Simulation summary

crystal; case; method; remark; result
gaseous BMe(iPr); name: isopropyl(methyl)boron; ωB97M-V//ωB97X-D3(BJ); not checked against measurements; adiabatic electron affinity 0.15 eV
gaseous ZnH(NMe2); name: (dimethylamido)hydridozinc; B2GP-PLYP-D3(BJ)//ωB97X-D3(BJ); "not checked against measurements; the ion is at best metastable"; "adiabatic electron affinity -0.29 eV; anion VDE 0.63 eV"
gaseous CoCl(NMe3); name: chloro(trimethylamine)cobalt; ωB97M-V//ωB97X-D3(BJ); "not checked against measurements; the ion is at best metastable"; adiabatic electron affinity -0.30 eV
gaseous Ni(NH2)2; name: diamidonickel; r2SCAN-D4//ωB97X-D3(BJ); "not checked against measurements; a structure keeps a stray imaginary mode"; "adiabatic electron affinity 1.12 eV; anion VDE 1.11 eV"